First-principles data

H-saturated diamond(111) with a single H bonded to each surface C atom, ordered monolayer of the alkene C20H40 (C-H* + R-CH=CH2 → C-CH2CH2R*, R = octadecyl), 5.21 molecules per nm², 2 per cell by rev-vdW-DF2 (remark: this kind of calculation missed its lab check; such tilts were far too large) → mean tilt of the tails from the surface normal 24.5 degrees
zinc-blende InSb [F-43m], interstitial Co by DD-RSH-CAM (remark: an unsure finite-size correction; a lower state may be missing; spin-orbit coupling matters here, and is left out; not converged with the cell's size; less sure for a partly filled d or f shell; a charge may not be stable; this method missed its lab check) → transition level above valence band (+2/+1) 0.27 eV, transition level below conduction band (+2/+1) 0.17 eV
wurtzite AlN [P63mc], B on Al's site next to C on N's site, charge 0, spin 1/2, about C1 symmetry, nucleus: N with 1 B at 1.66 Å and 3 Al at 1.91 to 1.92 Å, 2.66 Å from the atom with the most spin by PBEsol on HSE06 geometries → isotropic ¹⁴N hyperfine coupling a 6.66 MHz, axial ¹⁴N hyperfine coupling b (A∥ = a + 2b) 2.29 MHz, quadrupole coupling eQVzz/h of ¹⁴N 1.49 MHz, net spin on the atom (in its Voronoi cell) 0.043 electrons
amorphous In-Ga-Zn-O (In:Ga:Zn = 1:1:2), O atom (neighbours Zn at 1.96 Å (which has 4 O), Ga at 2.03 Å (5 O), In at 2.11 Å (6 O), In at 2.29 Å (5 O); 2.42 Å from the defect) at interstitial H (charge -1; as H on metal; nearest metals Ga at 1.7 Å, Zn at 2.2 Å, In at 2.2 Å, Zn at 2.8 Å and In at 3.1 Å) by HSE06 on r²SCAN geometries (remark: such values missed their lab check; a learned potential made the glass; usually not the lowest form at this charge; the sign means little, as η is near 1) → quadrupole coupling C_Q of ¹⁷O -1.43 MHz, field-gradient asymmetry η 0.95
WC [P-6m2], dissolved In, rich limits set by the pure elements or spontaneous vacancies, ignoring other compounds by RPBE on r²SCAN geometries (remark: the same calculation in r2SCAN missed its lab check; this route is in doubt) → equilibrium activation energy of diffusion by C vacancies, from its most stable site (W-rich) 9.07 eV, equilibrium activation energy of diffusion by C vacancies, from its most stable site (C-rich) 10.28 eV
gas-phase dissociative electron attachment e⁻ + La(vinyl)3 → La(vinyl)2 + C2H3⁻ by ωB97M-V//ωB97X-D3(BJ) (remark: not checked against measurements) → thermochemical threshold energy at 0 K 2.75 eV
solid CaMg(hmds)4, molecular crystal, space group P-1, 2 formula units per primitive cell, an ordered model of a disordered crystal by rev-vdW-DF2 → density 1.095 g/cm³
amorphous indium gallium oxide with an atomic In:Ga ratio of 2:1, Ga atom (bonded to 4 O; 3.88 Å from the defect) at interstitial H (charge -1; as H on metal; nearest metals Ga at 1.6 Å, In at 2.3 Å, In at 2.9 Å, In at 3.5 Å and In at 3.6 Å) by r2SCAN (remark: not checked against measurements; a learned potential made the glass; usually not the lowest form at this charge; includes a lasting rearrangement of the glass; without the cell's charged background, about 0.2 eV higher per unit of positive charge; with the core hole its sign may differ) → initial-state Ga 1s binding-energy shift (relative to its element's mean in the defect-free film) 0.12 eV, initial-state Ga 1s binding-energy shift (relative to the same atom without the defect) -0.04 eV
amorphous Ta3N5, one He atom, at one cell's lowest site, centred 2.39 Å from the nearest atom of the undisturbed glass, closest contact He to N 2.46 Å by rev-vdW-DF2 on r²SCAN+rVV10 geometries (remark: not checked against measurements; a learned potential made the glass; bonds of the glass change; counted from a lower form of the glass) → solution energy (from the free gas, negative if bound) 0.33 eV
tetragonal P42/nmc Hf₀.₅Zr₀.₅O₂ with Ti substituting 12.5% of the cations, clamped to the polar phase's (001) plane at -2% biaxial strain, in its own lowest orientation, one quasi-random Hf14Zr14Ti4O64 cell by PBEsol (remark: not checked against measurements; the tetragonal cell is distorted, and is tetragonal only on average) → mean optical permittivity 5.48
Ru at the coincidence interface of Ir(111) with two sheets of graphene, one solute atom per 0.83 nm², matched at 13:16 surface cells, rotated by 13.9°, graphene strained by -0.5% and -0.5% by r²SCAN+rVV10 (remark: not checked against measurements; an idealized interface, with no sites tried inside the graphene) → free-surface segregation energy from a substitutional site in bulk Ir (negative if bound) (solute on the graphene fracture surface) 5.43 eV
hydroxylated α-Al2O3(0001), with 15.3 bridging OH per nm², band of the Al-O stretch of OH bonded to two Al (mixed with the bend of OH bonded to two Al; the lower in wavenumber of 2 such; one mode per cell) at the reacting site after the step O-H* + Hf(MeCp)2Me(OMe) → O-Hf(MeCp)2(OMe)* + CH4, 1.4 nm² cell by r²SCAN+rVV10 (remark: the product may have lower forms; less sure, as it couples to atoms that were held) → share of the named motion in the band 31 %
diffusion of zinc along the Σ3 (112)[1-10] symmetrical tilt grain boundary in body-centered cubic molybdenum by RPBE (remark: the same calculation in r2SCAN missed its lab check) → segregation energy from its most stable site in bulk Mo (negative if bound) -0.16 eV
β-Si3N4(0001) with 6.0 NH2 and 6.0 NH per nm², band of the wag of NH2 bonded to Hf and Si (the lower in wavenumber of 2 such; one mode per cell) at the reacting site after the step N-HfCl2(NH2)* + NH3 → N-HfCl(NH2)2* + HCl (earlier: HfCl4 binds at N-H and loses Cl as HCl, then NH3 replaces the grafted group's Cl with NH2, releasing HCl), 1.5 nm² cell by PBEsol (remark: not checked against measurements; the product may have lower forms) → infrared intensity (per cell, field normal to the surface) 20 km/mol
pristine rhodium (111) substrate, surface Rh atom (bonded to 9 Rh, and to Cl of the adsorbate; level with the adsorbate-free surface's top heavy atom; one of 6 alike) beside intact adsorbed WCl6, coverage 1.01 per nm² by r²SCAN+rVV10 (remark: at best metastable, as a reacted form is lower) → shortest bond length Rh-Rh 2.62 Å, longest bond length Rh-Rh 2.74 Å, bond length Rh-Cl (to the adsorbate) 2.36 Å
amorphous indium gallium oxide with an atomic In:Ga ratio of 1:2, Ga atom (bonded to 4 O; 3.87 Å from the defect) at an O vacancy holding one H (charge +1; as H on metal; the missing O was bonded to 3 Ga; nearest metals Ga at 1.7 Å, Ga at 1.9 Å, Ga at 2.2 Å, In at 3.2 Å and Ga at 3.7 Å) by r2SCAN (remark: not checked against measurements; a learned potential made the glass; includes a lasting rearrangement of the glass; without the cell's charged background, about 0.2 eV higher per unit of positive charge; with the core hole its sign may differ) → initial-state Ga 1s binding-energy shift (relative to its element's mean in the defect-free film) 0.39 eV, initial-state Ga 1s binding-energy shift (relative to the same atom without the defect) 0.53 eV